First-principles data

crystal; symmetry; functional; result
Tl4ScBr7; C2/m; r2SCAN+rVV10; "density-of-states mass of conduction electrons 5.4 m_e; N_c at 300 K 3.2e+20 per cm³; CB1–CB2 separation 0.02 eV; hole mass 1.3 m_e; DOS effective mass m*_DOS (holes) 2.0 m_e; effective density of states in the valence band at 300 K 6.9e+19 per cm³"
NiMoF6; R-3; r2SCAN+U; "density-of-states mass of conduction electrons 18 m_e; N_c at 300 K 1.9e+21 per cm³; energy offset of the next same-spin conduction band 1.74 eV; energy of the opposite-spin conduction band minimum above the CBM 1.14 eV; hole mass 15 m_e; DOS effective mass m*_DOS (holes) 16 m_e"
CuMgF5; P21/c; r²SCAN; "density-of-states mass of conduction electrons 12 m_e; N_c at 300 K 9.8e+20 per cm³; energy offset of the next same-spin conduction band 0.00 eV; hole mass 30 m_e; DOS effective mass m*_DOS (holes) 28 m_e; effective density of states in the valence band at 300 K 3.8e+21 per cm³"
Cr2P5O15; P2/c; r2SCAN+U; "density-of-states mass of conduction electrons 6.0 m_e; N_c at 300 K 3.7e+20 per cm³; energy offset of the next same-spin conduction band 0.00 eV; energy of the opposite-spin conduction band minimum above the CBM 2.51 eV; hole mass 17 m_e; DOS effective mass m*_DOS (holes) 8.4 m_e"
CsIF4; I4/mcm; r²SCAN; "density-of-states mass of conduction electrons 1.1 m_e; N_c at 300 K 2.8e+19 per cm³; CB1–CB2 separation 0.46 eV; hole mass 47 m_e; DOS effective mass m*_DOS (holes) 26 m_e; effective density of states in the valence band at 300 K 3.3e+21 per cm³"
Cs3ScU2Te6; C2/m; r2SCAN+rVV10; "density-of-states mass of conduction electrons 0.75 m_e; N_c at 300 K 1.6e+19 per cm³; energy offset of the next same-spin conduction band 0.21 eV; energy of the opposite-spin conduction band minimum above the CBM 0.24 eV; hole mass 6.6 m_e; DOS effective mass m*_DOS (holes) 7.9 m_e"
Sr6PN2I3; C2/m; r2SCAN+rVV10; "density-of-states mass of conduction electrons 1.3 m_e; N_c at 300 K 3.8e+19 per cm³; CB1–CB2 separation 0.31 eV; hole mass 9.3 m_e; DOS effective mass m*_DOS (holes) 12 m_e; effective density of states in the valence band at 300 K 1e+21 per cm³"
AgHgNiF6; C2/c; r2SCAN+U; "density-of-states mass of conduction electrons 6.4 m_e; N_c at 300 K 4e+20 per cm³; energy offset of the next same-spin conduction band 0.13 eV; hole mass 6.9 m_e; DOS effective mass m*_DOS (holes) 5.0 m_e; effective density of states in the valence band at 300 K 2.8e+20 per cm³"
TlY(SeO4)2; C2/m; r²SCAN; "density-of-states mass of conduction electrons 0.94 m_e; N_c at 300 K 2.3e+19 per cm³; CB1–CB2 separation 0.89 eV; hole mass 3.2 m_e; DOS effective mass m*_DOS (holes) 4.4 m_e; effective density of states in the valence band at 300 K 2.3e+20 per cm³"
RbTlV2Cl8; R-3; r2SCAN+U+rVV10; "density-of-states mass of conduction electrons 11 m_e; N_c at 300 K 9.1e+20 per cm³; energy offset of the next same-spin conduction band 0.00 eV; energy of the opposite-spin conduction band minimum above the CBM 0.86 eV; hole mass 5.4 m_e; DOS effective mass m*_DOS (holes) 6.7 m_e"
Ca7SeBr12; R-3; r2SCAN+rVV10; "density-of-states mass of conduction electrons 2.0 m_e; N_c at 300 K 7.2e+19 per cm³; CB1–CB2 separation 0.27 eV; hole mass 3.3 m_e; DOS effective mass m*_DOS (holes) 4.9 m_e; effective density of states in the valence band at 300 K 2.8e+20 per cm³"
Rb2SrAs2O6; C2/m; r²SCAN; "density-of-states mass of conduction electrons 1.0 m_e; N_c at 300 K 2.6e+19 per cm³; CB1–CB2 separation 1.32 eV; hole mass 1.6 m_e; DOS effective mass m*_DOS (holes) 1.8 m_e; effective density of states in the valence band at 300 K 6.2e+19 per cm³"
Cs4NdPm3Se8; R-3m; r2SCAN+rVV10; "density-of-states mass of conduction electrons 1.2 m_e; N_c at 300 K 3.2e+19 per cm³; CB1–CB2 separation 0.00 eV; hole mass 0.76 m_e; DOS effective mass m*_DOS (holes) 1.5 m_e; effective density of states in the valence band at 300 K 4.7e+19 per cm³"
MgCoAs2O7; P21/c; r2SCAN+U; "density-of-states mass of conduction electrons 0.45 m_e; N_c at 300 K 7.5e+18 per cm³; energy offset of the next same-spin conduction band 0.54 eV; hole mass 15 m_e; DOS effective mass m*_DOS (holes) 13 m_e; effective density of states in the valence band at 300 K 1.2e+21 per cm³"
RaThP2; R-3m; r2SCAN+rVV10; "density-of-states mass of conduction electrons 0.81 m_e; N_c at 300 K 1.8e+19 per cm³; CB1–CB2 separation 2.14 eV; hole mass 0.66 m_e; DOS effective mass m*_DOS (holes) 2.0 m_e; effective density of states in the valence band at 300 K 6.9e+19 per cm³"
Ag2AuInBr6; R3; r2SCAN+rVV10; "density-of-states mass of conduction electrons 0.28 m_e; N_c at 300 K 3.7e+18 per cm³; CB1–CB2 separation 1.59 eV; hole mass 1.2 m_e; DOS effective mass m*_DOS (holes) 3.3 m_e; effective density of states in the valence band at 300 K 1.5e+20 per cm³"
Cs3NaW2O8; P-3m1; r²SCAN; "density-of-states mass of conduction electrons 5.4 m_e; N_c at 300 K 3.2e+20 per cm³; CB1–CB2 separation 0.00 eV; hole mass 9.2 m_e; DOS effective mass m*_DOS (holes) 11 m_e; effective density of states in the valence band at 300 K 9.5e+20 per cm³"
lithium cyanamide; I4/mmm; r²SCAN; "density-of-states mass of conduction electrons 0.91 m_e; N_c at 300 K 2.2e+19 per cm³; CB1–CB2 separation 1.72 eV; hole mass 1.3 m_e; DOS effective mass m*_DOS (holes) 2.8 m_e; effective density of states in the valence band at 300 K 1.2e+20 per cm³"
Ba2ZnAs2; Ibam; r2SCAN+rVV10; "density-of-states mass of conduction electrons 0.60 m_e; N_c at 300 K 1.2e+19 per cm³; CB1–CB2 separation 0.06 eV; hole mass 0.56 m_e; DOS effective mass m*_DOS (holes) 3.2 m_e; effective density of states in the valence band at 300 K 1.4e+20 per cm³"
LiCo(SO4)F; P-1; r2SCAN+U; "density-of-states mass of conduction electrons 33 m_e; N_c at 300 K 4.7e+21 per cm³; energy offset of the next same-spin conduction band 0.01 eV; hole mass 7.0 m_e; DOS effective mass m*_DOS (holes) 6.5 m_e; effective density of states in the valence band at 300 K 4.1e+20 per cm³"
AgScF5; Immm; r²SCAN; "density-of-states mass of conduction electrons 13 m_e; N_c at 300 K 1.1e+21 per cm³; energy offset of the next same-spin conduction band 4.37 eV; hole mass 2.5 m_e; DOS effective mass m*_DOS (holes) 7.2 m_e; effective density of states in the valence band at 300 K 4.8e+20 per cm³"
Ni(NH3)2C2O4; C2/c; r2SCAN+U+rVV10; "density-of-states mass of conduction electrons 7.5 m_e; N_c at 300 K 5.1e+20 per cm³; energy offset of the next same-spin conduction band 0.27 eV; hole mass 4.5 m_e; DOS effective mass m*_DOS (holes) 4.3 m_e; effective density of states in the valence band at 300 K 2.2e+20 per cm³"
Li3Ca2TaSe6; C2/m; r²SCAN; "density-of-states mass of conduction electrons 1.5 m_e; N_c at 300 K 4.7e+19 per cm³; CB1–CB2 separation 0.16 eV; hole mass 0.69 m_e; DOS effective mass m*_DOS (holes) 1.9 m_e; effective density of states in the valence band at 300 K 6.7e+19 per cm³"
FrAlO2; Fd-3m; r²SCAN; "density-of-states mass of conduction electrons 0.29 m_e; N_c at 300 K 3.8e+18 per cm³; CB1–CB2 separation 1.88 eV; hole mass 2.0 m_e; DOS effective mass m*_DOS (holes) 10 m_e; effective density of states in the valence band at 300 K 8e+20 per cm³"
CaMgMnO4F; C2/c; r2SCAN+U; "density-of-states mass of conduction electrons 3.2 m_e; N_c at 300 K 1.5e+20 per cm³; energy offset of the next same-spin conduction band 0.25 eV; hole mass 5.3 m_e; DOS effective mass m*_DOS (holes) 5.2 m_e; effective density of states in the valence band at 300 K 3e+20 per cm³"
RaLu2F8; C2/m; r²SCAN; "density-of-states mass of conduction electrons 0.52 m_e; N_c at 300 K 9.5e+18 per cm³; CB1–CB2 separation 0.99 eV; hole mass 5.6 m_e; DOS effective mass m*_DOS (holes) 5.4 m_e; effective density of states in the valence band at 300 K 3.2e+20 per cm³"
C12H12O6P2; P2_1/c; r2SCAN+rVV10; "density-of-states mass of conduction electrons 5.9 m_e; N_c at 300 K 3.6e+20 per cm³; CB1–CB2 separation 0.04 eV; hole mass 4.6 m_e; DOS effective mass m*_DOS (holes) 3.4 m_e; effective density of states in the valence band at 300 K 1.6e+20 per cm³"
cesium octahydrotriborate; Cmcm; r²SCAN; "density-of-states mass of conduction electrons 1.3 m_e; N_c at 300 K 3.6e+19 per cm³; CB1–CB2 separation 0.27 eV; hole mass 3.5 m_e; DOS effective mass m*_DOS (holes) 12 m_e; effective density of states in the valence band at 300 K 1e+21 per cm³"
MnGa2Se4; P-42m; r2SCAN+rVV10; "density-of-states mass of conduction electrons 0.21 m_e; N_c at 300 K 2.4e+18 per cm³; energy offset of the next same-spin conduction band 0.25 eV; hole mass 0.78 m_e; DOS effective mass m*_DOS (holes) 2.4 m_e; effective density of states in the valence band at 300 K 9.5e+19 per cm³"
RbKS2; P-62m; r2SCAN+rVV10; "density-of-states mass of conduction electrons 0.73 m_e; N_c at 300 K 1.6e+19 per cm³; CB1–CB2 separation 0.10 eV; hole mass 3.0 m_e; DOS effective mass m*_DOS (holes) 4.7 m_e; effective density of states in the valence band at 300 K 2.6e+20 per cm³"
C6H4ClNO3; P2_1/c; r2SCAN+rVV10; "density-of-states mass of conduction electrons 4.4 m_e; N_c at 300 K 2.3e+20 per cm³; CB1–CB2 separation 0.00 eV; hole mass 3.7 m_e; DOS effective mass m*_DOS (holes) 4.7 m_e; effective density of states in the valence band at 300 K 2.6e+20 per cm³"
LiCa2ScSe4; P2/m; r²SCAN; "density-of-states mass of conduction electrons 0.90 m_e; N_c at 300 K 2.2e+19 per cm³; CB1–CB2 separation 1.14 eV; hole mass 0.77 m_e; DOS effective mass m*_DOS (holes) 1.1 m_e; effective density of states in the valence band at 300 K 2.7e+19 per cm³"